{"compound": "ordered SnSe0.5Te0.5", "space_group": "Cm", "system": "with the lattice vectors of Pb2SeTe", "method": "r2SCAN+rVV10", "onset of strong absorption (10 per μm) [eV]": 1.371, "reflectance at 589 nm [%]": 53.47, "refractive index at 589 nm": 5.034, "extinction coefficient at 589 nm": 2.620, "refractive index at 193 nm": 0.989, "extinction coefficient at 193 nm": 1.827}
{"compound": "LiSe3ThTl", "space_group": "Cmcm", "method": "DFT-r2SCAN", "onset of strong absorption (10 per μm) [eV]": 3.180, "reflectance at 589 nm [%]": 23.40, "refractive index at 589 nm": 2.874, "extinction coefficient at 589 nm": 0.000, "refractive index at 193 nm": 1.196, "extinction coefficient at 193 nm": 1.837}
{"compound": "CoSnTe", "space_group": "P21/c", "method": "DFT-r2SCAN", "onset of strong absorption (10 per μm) [eV]": 0.875, "reflectance at 589 nm [%]": 51.52, "refractive index at 589 nm": 4.682, "extinction coefficient at 589 nm": 2.519, "refractive index at 193 nm": 1.104, "extinction coefficient at 193 nm": 2.350}
{"compound": "cobalt trichloride", "space_group": "R-3", "method": "DFT-HSE06", "onset of strong absorption (10 per μm) [eV]": 3.310, "reflectance at 589 nm [%]": 16.98, "refractive index at 589 nm": 2.402, "extinction coefficient at 589 nm": 0.000, "refractive index at 193 nm": 1.230, "extinction coefficient at 193 nm": 0.859}
{"compound": "HgZn5S5Se", "space_group": "P3m1", "method": "DFT-r2SCAN", "onset of strong absorption (10 per μm) [eV]": 3.344, "reflectance at 589 nm [%]": 20.31, "refractive index at 589 nm": 2.635, "extinction coefficient at 589 nm": 0.107, "refractive index at 193 nm": 2.407, "extinction coefficient at 193 nm": 1.837}
{"compound": "alpha-BaCu2Se2", "system": "+1.5% isotropic strain within the (001) plane", "method": "GW (G₀W₀@r2SCAN)", "onset of strong absorption (10 per μm) [eV]": 2.227, "reflectance at 589 nm [%]": 29.45, "refractive index at 589 nm": 3.322, "extinction coefficient at 589 nm": 0.392, "refractive index at 193 nm": 2.425, "extinction coefficient at 193 nm": 1.780}
{"compound": "O8V2W", "space_group": "P1", "method": "DFT-r2SCAN", "onset of strong absorption (10 per μm) [eV]": 3.219, "reflectance at 589 nm [%]": 20.98, "refractive index at 589 nm": 2.691, "extinction coefficient at 589 nm": 0.003, "refractive index at 193 nm": 1.753, "extinction coefficient at 193 nm": 1.450}
{"compound": "BaAlCuS3", "space_group": "Cmcm", "method": "DFT-PBEsol", "onset of strong absorption (10 per μm) [eV]": 2.367, "reflectance at 589 nm [%]": 28.33, "refractive index at 589 nm": 3.262, "extinction coefficient at 589 nm": 0.199, "refractive index at 193 nm": 2.455, "extinction coefficient at 193 nm": 2.108}
{"compound": "H6IrRb3", "space_group": "Fm-3m", "system": "pressure: 3 GPa", "method": "DFT-r2SCAN", "onset of strong absorption (10 per μm) [eV]": 4.970, "reflectance at 589 nm [%]": 10.48, "refractive index at 589 nm": 1.957, "extinction coefficient at 589 nm": 0.000, "refractive index at 193 nm": 1.795, "extinction coefficient at 193 nm": 1.088}
{"compound": "Al6AsNP4", "space_group": "P3m1", "system": "pressure: 8 GPa", "method": "optB86b-vdW", "onset of strong absorption (10 per μm) [eV]": 3.406, "reflectance at 589 nm [%]": 27.81, "refractive index at 589 nm": 3.227, "extinction coefficient at 589 nm": 0.115, "refractive index at 193 nm": 1.698, "extinction coefficient at 193 nm": 2.805}
{"compound": "Cu4Hf2SSe5", "space_group": "Pm", "method": "DFT (LDA)", "onset of strong absorption (10 per μm) [eV]": 1.566, "reflectance at 589 nm [%]": 41.91, "refractive index at 589 nm": 4.054, "extinction coefficient at 589 nm": 1.540, "refractive index at 193 nm": 1.973, "extinction coefficient at 193 nm": 1.825}
{"compound": "Cu2SbTe4Y", "space_group": "P2/m", "method": "DFT-HSE06", "onset of strong absorption (10 per μm) [eV]": 2.128, "reflectance at 589 nm [%]": 45.04, "refractive index at 589 nm": 5.050, "extinction coefficient at 589 nm": 0.393, "refractive index at 193 nm": 1.450, "extinction coefficient at 193 nm": 1.954}
{"compound": "Cd2HgMgS4", "space_group": "I-42m", "system": "-0.8% strain applied along the [100] axis", "method": "revTPSS", "onset of strong absorption (10 per μm) [eV]": 2.755, "reflectance at 589 nm [%]": 20.77, "refractive index at 589 nm": 2.647, "extinction coefficient at 589 nm": 0.251, "refractive index at 193 nm": 2.176, "extinction coefficient at 193 nm": 1.583}
{"compound": "bismuth(III) phosphate", "space_group": "Cmcm", "method": "DFT-PBEsol", "onset of strong absorption (10 per μm) [eV]": 3.867, "reflectance at 589 nm [%]": 13.64, "refractive index at 589 nm": 2.171, "extinction coefficient at 589 nm": 0.000, "refractive index at 193 nm": 2.333, "extinction coefficient at 193 nm": 1.329}
{"compound": "IKNiO6", "space_group": "P312", "system": "+2.4% strain applied along the [0001] axis", "method": "SCAN", "onset of strong absorption (10 per μm) [eV]": 2.123, "reflectance at 589 nm [%]": 26.86, "refractive index at 589 nm": 3.089, "extinction coefficient at 589 nm": 0.417, "refractive index at 193 nm": 1.333, "extinction coefficient at 193 nm": 0.568}
{"compound": "Al2SSe2", "space_group": "I41md", "system": "pressure: 2 GPa", "method": "DFT-r2SCAN", "onset of strong absorption (10 per μm) [eV]": 4.578, "reflectance at 589 nm [%]": 15.91, "refractive index at 589 nm": 2.327, "extinction coefficient at 589 nm": 0.000, "refractive index at 193 nm": 2.855, "extinction coefficient at 193 nm": 2.031}